According to r2SCAN+rVV10, perovskite RbNbO3 (stress-free, space group Amm2, pseudocubic axes a ≤ b ≤ c) (remark: not checked against measurements; the perovskite cell is probably only metastable; one mode may be slightly unstable) has a mean polar displacement Δ_Nb along a of 0.000 angstrom, an average Nb polar off-centering along b of 0.172 angstrom and a mean polar displacement Δ_Nb along c of 0.172 angstrom.